First-principles data

Task: estimate the r2SCAN ΔSCF on r2SCAN+rVV10 geometries result for an I atom (bonded to H, and to Co of the surface) of intact adsorbed HI on bare CoSi2(111), ending in a Si-Co-Si trilayer (coverage 0.91 per nm²) (remark: its lab check passed, but had no case like this; at best metastable, as a reacted form is lower).
Answer: BE(I 3d5/2) relative to the Fermi edge with single-line experimental calibration 620.81 eV

Q: What does RPBE ΔSCF on r2SCAN+rVV10 geometries give for an I atom (bonded to Si and Ni of the surface; one of 2 alike) of reacted SiI4 (split into I2Si (on Ni and Si) and 2 × I (on Ni and Si)) on bare Pnma-NiSi(010) (shortest cell edge along b) (areal coverage of 0.89 per square nanometer) (remark: its lab check passed, but had no case like this; the thin slab distorts; the surface is metastable, as it has a lower form; other products may be lower)?
A: The BE(I 3d5/2) relative to the Fermi edge with single-line experimental calibration is 619.54 eV.

Q: What does RPBE ΔSCF on r2SCAN+rVV10 geometries give for an I atom (bonded to C) of gaseous trifluoroiodomethane (CF3I) (free molecule)?
A: The I 3d5/2 binding energy (referenced to the vacuum level, calibrated to one measured line) is 627.52 eV and the I 3d5/2 binding energy shift relative to I bonded to H in gas-phase HI is -0.04 eV.

Q: What does HSE06 ΔSCF on r2SCAN+rVV10 geometries give for an I atom (in HHfI2O; bonded to Hf; one of 2 alike) of the adsorbed product of the step O-HfI3* + H2O → O-HfI2(OH)* + HI (earlier: HfI4 binds at O-H and loses I as HI) on (101)-oriented α-cristobalite SiO2 with a single-silanol surface concentration of 4.9 × 10¹⁴ cm⁻² (areal coverage of 0.61 per square nanometer) (remark: its lab check passed, but had no case like this; the product may have lower forms)?
A: The BE(I 3d5/2) relative to E_vac of the surface prior to adsorption (single-line experimental calibration) is 625.37 eV.

Task: estimate the PBEsol ΔSCF on r2SCAN+rVV10 geometries result for an I atom (bonded to Si of the surface; one of 2 alike) of reacted SiI4 (split into I2Si (on Si) and 2 × I (on Si)) on clean Si(100)-p(2×2) with buckled dimers (areal coverage of 0.85 per square nanometer) (remark: its lab check passed, but had no case like this; other products may be lower).
Answer: BE(I 3d5/2) relative to E_vac of the surface prior to adsorption (single-line experimental calibration) 624.46 eV

Task: estimate the r2SCAN ΔSCF on r2SCAN+rVV10 geometries result for an I atom (no bond to the surface; accepting 3 H bonds from O) of reacted HI (split into I (with no bond to the surface) and H (on O)) on a-Al2O3 (7.2 OH/nm²) (areal coverage of 0.90 per square nanometer) (remark: its lab check passed, but had no case like this; one small patch, and a learned potential made the glass; the surface is metastable, as it has a lower form; other products may be lower).
Answer: BE(I 3d5/2) relative to E_vac of the surface prior to adsorption (single-line experimental calibration) 624.00 eV

Q: What does r2SCAN ΔSCF on r2SCAN+rVV10 geometries give for an I atom (bonded to C, and to 3 Ru of the surface) of intact adsorbed EtI on pristine Ru(0001) (areal coverage of 0.99 per square nanometer) (remark: its lab check passed, but had no case like this; at best metastable, as a reacted form is lower)?
A: The BE(I 3d5/2) relative to the Fermi edge with single-line experimental calibration is 620.66 eV.

Task: estimate the PBEsol ΔSCF on r2SCAN+rVV10 geometries result for an I atom (bonded to 2 Ni and Al of the surface) of reacted HI (split into I (on Al and Ni) and H (on Ni)) on bare NiAl(110) surface (areal coverage of 1.08 per square nanometer) (remark: its lab check passed, but had no case like this; other products may be lower).
Answer: BE(I 3d5/2) relative to the Fermi edge with single-line experimental calibration 619.90 eV

Q: What does RPBE ΔSCF on r2SCAN+rVV10 geometries give for an I atom (bonded to Si, and to Ru of the surface; one of 2 alike) of intact adsorbed SiH2I2 on bare RuAl(110) (coverage 1.00 per nm²) (remark: its lab check passed, but had no case like this; at best metastable, as a reacted form is lower)?
A: The BE(I 3d5/2) relative to the Fermi edge with single-line experimental calibration is 620.69 eV.

Task: estimate the RPBE ΔSCF on r2SCAN+rVV10 geometries result for an I atom (bonded to Hf, and to 3 Mo of the surface) of intact adsorbed HfI4 on O-covered Mo(110) (0.50 ML, threefold sites, 2×1) (areal coverage of 0.89 per square nanometer) (remark: its lab check passed, but had no case like this).
Answer: BE(I 3d5/2) relative to the Fermi edge with single-line experimental calibration 619.86 eV

Task: estimate the PBEsol ΔSCF on r2SCAN+rVV10 geometries result for an I atom (bonded to In; one of 3 alike) of gaseous indium triiodide (InI3) (free molecule) (remark: its lab check passed, but lacked some of these elements).
Answer: I 3d5/2 binding energy (referenced to the vacuum level, calibrated to one measured line) 626.36 eV and I 3d5/2 binding energy shift relative to I bonded to H in gas-phase HI -1.20 eV

Task: estimate the PBEsol ΔSCF on r2SCAN+rVV10 geometries result for an I atom (bonded to C, and to Hf of the surface) of intact adsorbed EtI on a-HfO2 (6.7 OH/nm²) (areal coverage of 0.84 per square nanometer) (remark: its lab check passed, but had no case like this; one small patch, and a learned potential made the glass).
Answer: BE(I 3d5/2) relative to E_vac of the surface prior to adsorption (single-line experimental calibration) 625.35 eV